Cl at an interstitial site in amorphous In-Zn oxide (In:Zn = 1:5 at. ratio), EF at the CBM, referenced to ½Cl2 / HISS (remark: a learned potential made the glass; not checked against measurements) / site-to-site standard deviation of the formation energy in charge state -1: 0.34 eV
single F-for-O substitution in an amorphous oxide with cation composition In:Ga:Zn = 2:1:1, Fermi level at the CB minimum, reservoirs ½F2 and ½O2 / DD-PBE0 (remark: a learned potential made the glass; not checked against measurements; the sites that gave a value needn't be typical; some sites trap no further electrons; some of its traps are shallow in r2SCAN, and may ionise in a larger cell) / site-to-site standard deviation of the formation energy in charge state -1: 0.96 eV